Calculated properties

r2SCAN ΔSCF run on HfZrO4 (space group Pc), Ga on Hf's site next to N on O's site, polar orthorhombic phase, Hf and Zr in alternate (001) planes, charge -2, on the O site with 2 Hf at 2.12 to 2.24 Å and 2 Zr at 2.15 to 2.26 Å, atom: N with 1 Ga at 1.95 Å, 2 Zr at 2.14 to 2.22 Å and 1 Hf at 2.19 Å, part of the defect (remark: such values missed their lab check) finished: ΔEB(N 1s) relative to N_O (q = -1) = 0.04 eV, initial-state term of ΔEB(N 1s) (reference: N on the O site, defect charge -1) = 0.15 eV, N 1s XPS shift due to final-state effects (referenced to nitrogen substituting for oxygen in the -1 charge state) = -0.11 eV